## Ge-I, substitutional Ti
HSE06 results
remark: an unsure finite-size correction; spin-orbit coupling matters here, and is left out; less sure for a partly filled d or f shell; this method missed its lab check
(0/−1) acceptor level above the valence band: 0.40 eV
(0/−1) acceptor level below the conduction band: 0.36 eV
experiment: Ge (Fd-3m): defect level above the valence band 0.028 eV (for Ti, single acceptor, 0/-, substitutional, corrected for Poole-Frenkel effect, DLTS), defect level above the valence band 0.028 eV (for Ti, single acceptor 0/-, substitutional, corrected for Poole-Frenkel effect, DLTS)

## HfZrO4 (space group Cmmm), Be on Zr's site
r2SCAN with HSE06 band edges results
remark: the host's gap may be too narrow; the carriers probably lie mostly on the host's atoms
(+3/+2) triple donor level above the valence band: 0.70 eV
(+3/+2) triple donor level below the conduction band: 4.60 eV

## cubic InP (space group F-43m), As substitutional on In, net spin 1 μB at charge +1 and 0 μB at charge 0
HISS results
remark: this method missed its lab check
(+1/0) donor level above the valence band: 1.13 eV
(+1/0) donor level below the conduction band: 0.60 eV

## m-HfO₂, S–vacancy complex (S_O–V_O), on the O site with 3 Hf neighbours at a mean 2.08 Å and the O site with 3 Hf neighbours at a mean 2.08 Å, net spin 1 μB at charge +1 and 0 μB at charge 0, in a metastable form at charge 0
HISS results
remark: this method missed its lab check
(+1/0) donor level above the valence band: 5.13 eV
(+1/0) donor level below the conduction band: 1.44 eV

## theta-Al₂O₃, Hf–H complex (Hf_Al–Hᵢ), in its lowest form at each charge
r2SCAN results
remark: the pair may not be bound; not checked against measurements
(+2/0) transition level above the valence band: 2.53 eV
pressure coefficient of the (+2/0) transition level relative to the valence band maximum: -2 meV/GPa
d[EC − ε(+2/0)]/dP: 47 meV/GPa

## quartz (SiO₂) (space group P3₂21), S–Sn complex (S_O–Sn_Si), net spin 1 μB at charge +1 and 0 μB at charge 0
r2SCAN results
remark: this method missed its lab check
(+1/0) donor level above the valence band: 0.61 eV
(+1/0) donor level below the conduction band: 6.00 eV

## C-type Y₂O₃, Ge–vacancy complex (Ge_Y–V_O), in its lowest form at each charge
r2SCAN results
remark: its two charges lie on unlike sites or axes; not checked against measurements
(+3/+1) transition level above the valence band: 1.91 eV
pressure coefficient of the (+3/+1) transition level relative to the valence band maximum: 3 meV/GPa
d[EC − ε(+3/+1)]/dP: 25 meV/GPa

## beta-Si₃N₄, C–Hf complex (C_Si–Hf_Si), in its lowest form at each charge
HSE06 results
remark: not checked against measurements
(0/−1) acceptor level above the valence band: 3.51 eV
pressure coefficient of the (0/-1) transition level relative to the valence band maximum: 8 meV/GPa
d[EC − ε(0/-1)]/dP: 6 meV/GPa

## CuAu-ordered Ga₀.₅Al₀.₅As, K substitutional on Ga, an ordered alloy
DD-RSH-CAM results
remark: a charge may not be stable
(0/−1) acceptor level above the valence band: 0.86 eV
(0/−1) acceptor level below the conduction band: 1.15 eV
(−1/−2) double acceptor level above the valence band: 1.01 eV
(−1/−2) double acceptor level below the conduction band: 1.00 eV

## zircon (ZrSiO₄), La substitutional on Zr, net spin 1 μB at charge 0 and 0 μB at charge -1
DD-r2SCAN results
(0/−1) acceptor level above the valence band: 1.10 eV
(0/−1) acceptor level below the conduction band: 6.58 eV

## amorphous Si₃N₄ with one added Ti atom, mean over cells' lowest sites
r2SCAN+rVV10 on r2SCAN geometries results
remark: not checked against measurements; a learned potential made the glass; the guest binds to a flaw of the glass in some cells; charge or spin leaves the guest in some cells
(+3/+2) triple donor level above the valence band: 0.88 eV
(+2/+1) double donor level above the valence band: 1.21 eV

## Ag interstitial in carbon-doped oxide (SiCOH) with CH3:Si = 2:3, mean over cells' lowest sites
DD-PBE0 on r2SCAN geometries results
remark: not checked against measurements; the glass is a bond-switching model; this method may prefer other sites
(+2/+1) double donor level above the valence band: 1.04 eV

## diamond cubic Si (space group Fd-3m), Zn on Si's site next to interstitial C, net spin 0 μB at charge 0 and 1 μB at charge -1, in a metastable form at charge 0
DD-r2SCAN results
remark: the same atoms are lower as another defect
(0/−1) acceptor level above the valence band: 0.51 eV
(0/−1) acceptor level below the conduction band: 0.64 eV

## rutile GeO2 (space group P42/mnm), As on Ge's site next to Si on Ge's site, in its lowest form at each charge
r2SCAN results
remark: its two charges lie on unlike sites or axes; one charge would lose its carrier to a band; not checked against measurements
(+1/−1) transition level above the valence band: 2.56 eV
pressure coefficient of the (+1/-1) transition level relative to the valence band maximum: 35 meV/GPa
d[EC − ε(+1/-1)]/dP: 16 meV/GPa

## zincblende CdTe (space group F-43m), P substitutional on Cd
DD-RSH-CAM results
remark: spin-orbit coupling matters here, and is left out; a lower state may be missing
(+1/0) donor level above the valence band: 1.34 eV
(+1/0) donor level below the conduction band: 0.63 eV
(0/−1) acceptor level above the valence band: 1.79 eV
(0/−1) acceptor level below the conduction band: 0.17 eV
experiment: CdTe (F-43m): defect level above the valence band 0.32 eV (for P, deep hole trap P1 specific to P doping, not the shallow acceptor; emission activation energy, p-type, DLTS), defect level above the valence band 68.2 meV (for P, acceptor, photoluminescence)

## Al7BN8 (space group Cm), K on B's site, an ordered alloy
r2SCAN with HSE06 band edges + a polaron self-interaction correction results
remark: not converged with the cell's size; the host's gap may be too narrow
(−1/−2) double acceptor level above the valence band: 1.76 eV
(−1/−2) double acceptor level below the conduction band: 3.32 eV

## beta-Ga2O3 (space group C2/m), Zr on Ga's site next to a vacancy of Ga, on the Ga site with 4 O neighbours at a mean 1.84 Å and the Ga site with 4 O neighbours at a mean 1.84 Å, net spin 1 μB at charge -1 and 0 μB at charge -2, in a metastable form at charge -1
DD-r2SCAN results
remark: it has rearranged away from the named sites; one charge is never the lowest (negative U)
(−1/−2) double acceptor level above the valence band: 2.29 eV
(−1/−2) double acceptor level below the conduction band: 3.25 eV

## ferroelectric LiTaO₃, Pd substitutional on Ta
HSE06 results
remark: less sure for a partly filled d or f shell; a charge may not be stable; the host's gap is unsure
(+2/+1) double donor level above the valence band: 1.02 eV
(+2/+1) double donor level below the conduction band: 4.41 eV
(+1/0) donor level above the valence band: 1.20 eV
(+1/0) donor level below the conduction band: 4.23 eV
(0/−1) acceptor level above the valence band: 1.23 eV
(0/−1) acceptor level below the conduction band: 4.20 eV

## wurtzite BeO (space group P63mc), interstitial H, net spin 1 μB at charge 0 and 0 μB at charge -1
HSE06 results
remark: one charge is never the lowest (negative U)
(0/−1) acceptor level above the valence band: 4.76 eV
(0/−1) acceptor level below the conduction band: 4.80 eV

## hafnon (HfSiO₄), Au interstitial defect
r2SCAN with HSE06 band edges results
remark: a lower state may be missing; spin-orbit coupling matters here, and is left out; less sure for a partly filled d or f shell; the carriers may be the host's own; the host's gap may be too narrow
(+2/+1) double donor level above the valence band: 1.69 eV
(+2/+1) double donor level below the conduction band: 5.56 eV
(+1/−1) transition level above the valence band: 4.36 eV
(+1/−1) transition level below the conduction band: 2.89 eV

## rhombohedral Sb₂Te₃ (space group R-3m), Sr substitutional on Sb
HSE06 + a hydrogenic model with r2SCAN's band mass results
remark: an unsure finite-size correction; spin-orbit coupling matters here, and is left out; this method missed its lab check
(0/−1) acceptor level above the valence band: 0.00 eV
(0/−1) acceptor level below the conduction band: 0.47 eV

## 4H-SiC (space group P63mc), S on C's site next to interstitial N, on the hexagonal site of C, net spin 1 μB at charge 0 and 0 μB at charge -1, in a metastable form at charge -1
HISS results
remark: one charge is never the lowest (negative U); this method missed its lab check
(0/−1) acceptor level above the valence band: 3.60 eV
(0/−1) acceptor level below the conduction band: 0.08 eV

## substitutional nitrogen impurity (N_O) in amorphous In-Ga-Zn-O of composition In:Ga:Zn = 2:3:1, at an O site originally bonded to Ga at 1.98 Å, In at 2.14 Å, In at 2.20 Å, In at 2.28 Å
HSE06 results
remark: a learned potential made the glass; not checked against measurements, and a related check on crystals missed; one site in one model
(+1/−1) transition level above the valence band: 1.95 eV

## free-standing 1T-ZrS₂ monolayer with Co at the Zr site
r2SCAN+rVV10 results
remark: such values missed their lab check
(0/−1) acceptor level above the valence band: 0.47 eV
(0/−1) acceptor level below the conduction band: 1.06 eV
ε(0/-1) − E_vac: -6.33 eV
(−1/−2) double acceptor level above the valence band: 1.50 eV
(−1/−2) double acceptor level below the conduction band: 0.04 eV
ε(-1/-2) − E_vac: -5.30 eV

## wurtzite AlN, Sc–vacancy complex (Sc_Al–V_Al), in its lowest form at each charge
HSE06 results
remark: not checked against measurements
(−1/−2) double acceptor level above the valence band: 2.42 eV
pressure coefficient of the (-1/-2) transition level relative to the valence band maximum: 7 meV/GPa
d[EC − ε(-1/-2)]/dP: 36 meV/GPa

## ordered Mg₀.₁₂₅Zn₀.₈₇₅Se (space group F-43m), C interstitial defect, an ordered alloy
HSE06 results
remark: a lower state may be missing; the host's gap may be too narrow; this method missed its lab check
(+2/+1) double donor level above the valence band: 0.58 eV
(+2/+1) double donor level below the conduction band: 1.91 eV
(+1/0) donor level above the valence band: 1.05 eV
(+1/0) donor level below the conduction band: 1.44 eV
(0/−1) acceptor level above the valence band: 2.00 eV
(0/−1) acceptor level below the conduction band: 0.50 eV

## B-Ta₂O₅, As substitutional on O, on the 8f site with 2 Ta neighbours at a mean 1.92 Å
DD-RSH-CAM results
remark: an unsure finite-size correction; this method missed its lab check
(+7/+5) transition level above the valence band: 2.64 eV
(+7/+5) transition level below the conduction band: 3.00 eV

## an extra Ga atom in densified amorphous SiO2, mean over cells' lowest sites
HSE06 on r2SCAN geometries results
remark: not checked against measurements; the glass is a bond-switching model
(+3/+1) transition level above the valence band: 1.71 eV
(+1/0) donor level above the valence band: 5.72 eV

## an extra Sr atom in amorphous sp²-bonded BN, mean over cells' lowest sites
DD-PBE0 on r2SCAN geometries results
remark: not checked against measurements; the glass is a bond-switching model; a charge between them is left out, as it didn't stay on the guest
(+2/0) transition level above the valence band: 2.53 eV

## Al on S's site in free-standing monolayer 1T-HfS2
r2SCAN+rVV10 results
remark: a shallow level, mostly set by the cell's size; depends on the cell's size; such values missed their lab check
(+1/0) donor level above the valence band: 1.39 eV
(+1/0) donor level below the conduction band: 0.24 eV
ε(+1/0) − E_vac: -5.32 eV

## zincblende ZnS (space group F-43m), Pd substitutional on Zn
DD-RSH-CAM results
remark: less sure for a partly filled d or f shell
(+1/0) donor level above the valence band: 0.73 eV
(+1/0) donor level below the conduction band: 3.36 eV
(0/−1) acceptor level above the valence band: 2.08 eV
(0/−1) acceptor level below the conduction band: 2.01 eV
(−1/−2) double acceptor level above the valence band: 3.79 eV
(−1/−2) double acceptor level below the conduction band: 0.30 eV

## ScAl7N8 (space group Cm), Ir on Sc's site, an ordered alloy
r2SCAN with HSE06 band edges results
remark: spin-orbit coupling matters here, and is left out; less sure for a partly filled d or f shell; a charge may not be stable; an unsure finite-size correction; the host's gap may be too narrow
(−2/−3) triple acceptor level above the valence band: 5.17 eV
(−2/−3) triple acceptor level below the conduction band: 0.18 eV
(−3/−4) transition level above the valence band: 5.34 eV
(−3/−4) transition level below the conduction band: 0.01 eV